Li3Mg2BrO6 (C2/m) | DFT (r2SCAN) | EFG Vzz (Mg) 0.43 ×10²¹ V/m² | Mg-site field-gradient asymmetry parameter 0.19 | absolute value of eQV_zz/h at the magnesium nucleus 2.05 MHz | highest Mg NQR frequency 0.609 MHz | EFG Vzz (Br) -1.77 ×10²¹ V/m² | Br-site field-gradient asymmetry parameter 0.55
LaCuAl (P-62m) | DFT (r2SCAN) | EFG Vzz (La) 10.4 ×10²¹ V/m² | La-site field-gradient asymmetry parameter 0.40 | absolute value of eQV_zz/h at the lanthanum nucleus 51.6 MHz | highest La NQR frequency 10.9 MHz | EFG Vzz (Al) 0.61 ×10²¹ V/m² | Al-site field-gradient asymmetry parameter 0.47